First-principles data

formula, symmetry, system, method, remark, result
zinc-blende GaP, F-43m, "O on P's site next to a vacancy of Ga, charge 0, spin 1, about C3v symmetry, nucleus: Ga with 4 P at 2.36 to 2.37 Å, 4.65 Å from the atom with the most spin, mean of 3 alike", DFT-HSE06, -, net spin on the atom (in its Voronoi cell) -0.001 electrons; net s spin on the atom (in its PAW sphere) -0.001 electrons; net p spin on the atom (in its PAW sphere) -0.002 electrons; net d spin on the atom (in its PAW sphere) 0.001 electrons
cubic diamond (carbon), -, "C–As defect pair (C(i)–As(C)), charge 0, spin 1/2, about Cs symmetry, nucleus: C with 4 C at 1.50 to 1.56 Å, 2.17 Å from the atom with the most spin, mean of 2 alike", r2SCAN on HSE06 geometries, its atoms moved far from the named sites, net spin on the atom (in its Voronoi cell) 0.034 electrons
alpha-quartz silicon dioxide, "P3_221, no. 154", "Re substituting for Si (Re(Si)), charge 0, spin 1/2, about C2 symmetry, nucleus: Si with 4 O at 1.61 to 1.62 Å, 3.11 Å from the atom with the most spin, mean of 2 alike", PBEsol on HSE06 geometries, -, net spin on the atom (in its Voronoi cell) 0.007 electrons
c-silicon, -, "O–Se defect pair (O(i)–Se(Si)), charge +1, spin 1/2, about Cs symmetry, nucleus: Si with 3 Si at 2.34 Å and 1 Se at 2.43 Å, 4.22 Å from the atom with the most spin", DFT-HSE06, probably depends on the cell's size, net spin on the atom (in its Voronoi cell) 0.067 electrons; net s spin on the atom (in its PAW sphere) 0.001 electrons; net p spin on the atom (in its PAW sphere) 0.021 electrons; net d spin on the atom (in its PAW sphere) 0.001 electrons
ferroelectric orthorhombic hafnium dioxide, -, "Ti–F defect pair (Ti(Hf)–F(O)), charge -1, spin 1, on the O site with 3 Hf at a mean 2.10 Å, about C1 symmetry, nucleus: Hf with 7 O at 2.06 to 2.29 Å, 3.48 Å from the atom with the most spin", PBEsol on HSE06 geometries, the electron may be partly the host's own, net spin on the atom (in its Voronoi cell) 0.011 electrons
4H-silicon carbide, "P6_3mc, no. 186", "vanadium substituting for Si adjacent to Ge substituting for Si, 4H polytype, charge 0, spin 1/2, on the hexagonal site of Si and the quasi-cubic site of Si, about Cs symmetry, nucleus: C with 2 Si at 1.86 Å, 1 Ge at 1.96 Å and 1 V at 1.98 Å, 1.98 Å from the atom with the most spin", r2SCAN on HSE06 geometries, -, net spin on the atom (in its Voronoi cell) -0.008 electrons
HZO (HfZrO4), "Pc, no. 7", "Y–Sc defect pair (Y(Zr)–Sc(Hf)), polar orthorhombic phase, Hf and Zr in alternate (001) planes, charge -1, spin 1/2, about C1 symmetry, nucleus: Sc with 7 O at 2.11 to 2.33 Å, part of the defect, 2.12 Å from the atom with the most spin", PBEsol on HSE06 geometries, this charge is never the stable one, net spin on the atom (in its Voronoi cell) -0.010 electrons
zircon-type hafnium orthosilicate, -, "P–Al defect pair (P(Si)–Al(Si)), charge +1, spin 1/2, about Cs symmetry, nucleus: Hf with 8 O at 2.10 to 2.33 Å, 2.33 Å from the atom with the most spin", DD-PBE0 on HSE06 geometries, -, net spin on the atom (in its Voronoi cell) -0.009 electrons
baddeleyite (zirconium oxide), -, "Ta substituting for Zr (Ta(Zr)), charge 0, spin 1/2, about C1 symmetry, nucleus: Ta with 7 O at 2.01 to 2.23 Å, part of the defect and with the most spin", DD-PBE0 on HSE06 geometries, -, net spin on the atom (in its Voronoi cell) 0.644 electrons
beta-silicon nitride, "P6_3/m, no. 176", "Si–Mg defect pair (Si(N)–Mg(Si)), charge -2, spin 1/2, on the N site with 3 Si at a mean 1.74 Å, about Cs symmetry, nucleus: Si with 4 N at 1.69 to 1.74 Å, 4.14 Å from the atom with the most spin, mean of 2 alike", DFT-HSE06, -, net spin on the atom (in its Voronoi cell) 0.009 electrons; net s spin on the atom (in its PAW sphere) 0.002 electrons; net p spin on the atom (in its PAW sphere) 0.004 electrons; net d spin on the atom (in its PAW sphere) 0.002 electrons
alpha-aluminium oxide, -, "La–C defect pair (La(Al)–C(Al)), charge +2, spin 1/2, about C1 symmetry, nucleus: La with 11 O at 2.14 to 3.05 Å, part of the defect, 2.14 Å from the atom with the most spin", r2SCAN on HSE06 geometries, -, net spin on the atom (in its Voronoi cell) 0.048 electrons
zirconium orthosilicate (ZrSiO4), "I4_1/amd, no. 141", "oxygen divacancy (Va(O)–Va(O)), charge -3, spin 1/2, about C1 symmetry, nucleus: Zr with 6 O at 2.13 to 2.72 Å and 1 Zr at 3.09 Å, 3.09 Å from the atom with the most spin", DFT-HSE06, -, net spin on the atom (in its Voronoi cell) 0.197 electrons; net s spin on the atom (in its PAW sphere) 0.020 electrons; net p spin on the atom (in its PAW sphere) 0.004 electrons; net d spin on the atom (in its PAW sphere) 0.110 electrons; net f spin on the atom (in its PAW sphere) 0.001 electrons
A-lanthanum(III) oxide, -, "Y–Y defect pair (Y(La)–Y(La)), charge +1, spin 1/2, about Cs symmetry, nucleus: Y with 7 O at 2.22 to 2.89 Å, part of the defect, 2.56 Å from the atom with the most spin, mean of 2 alike", DFT-HSE06, -, net spin on the atom (in its Voronoi cell) -0.012 electrons; net s spin on the atom (in its PAW sphere) -0.002 electrons; net p spin on the atom (in its PAW sphere) -0.006 electrons; net d spin on the atom (in its PAW sphere) -0.011 electrons
diamond-cubic germanium, -, "N–Al defect pair (N(Ge)–Al(Ge)), at the measured lattice, charge -1, spin 1/2, about Cs symmetry, nucleus: N with 1 Al at 1.90 Å and 2 Ge at 1.94 to 1.95 Å, part of the defect, 2.87 Å from the atom with the most spin", r2SCAN on HSE06 geometries, this charge is never the stable one, net spin on the atom (in its Voronoi cell) 0.139 electrons
zinc-blende SiGe, "F-43m, no. 216", "Cr substituting for Si (Cr(Si)), an ordered alloy, charge -1, spin 3/2, about C3v symmetry, nucleus: Ge with 3 Si at 2.36 to 2.37 Å and 1 Cr at 2.45 Å, 2.45 Å from the atom with the most spin", PBEsol on HSE06 geometries, may be spin-contaminated, net spin on the atom (in its Voronoi cell) -0.019 electrons
wurtzite zinc(II) oxide, -, "S–S defect pair (S(O)–S(O)), charge +1, spin 1/2, about Cs symmetry, nucleus: Zn with 2 O at 1.89 Å and 2 S at 2.27 Å, 2.27 Å from the atom with the most spin", DD-PBE0 on HSE06 geometries, this charge is never the stable one, net spin on the atom (in its Voronoi cell) 0.028 electrons
wurtzite AlN, P63mc, "Hg on Al's site, charge 0, spin 1/2, about C3v symmetry, nucleus: Hg with 4 N at 2.16 to 2.27 Å, part of the defect, 2.27 Å from the atom with the most spin", DFT-HSE06, -, net spin on the atom (in its Voronoi cell) 0.097 electrons; net s spin on the atom (in its PAW sphere) -0.018 electrons; net p spin on the atom (in its PAW sphere) 0.028 electrons; net d spin on the atom (in its PAW sphere) 0.090 electrons
zinc-blende indium(III) phosphide, "F-43m, no. 216", "Si substituting for P (Si(P)), charge 0, spin 1/2, about Cs symmetry, nucleus: In with 3 P at 2.54 to 2.56 Å and 1 Si at 2.65 Å, 2.65 Å from the atom with the most spin", PBEsol on HSE06 geometries, sensitive to the k-mesh, net spin on the atom (in its Voronoi cell) 0.050 electrons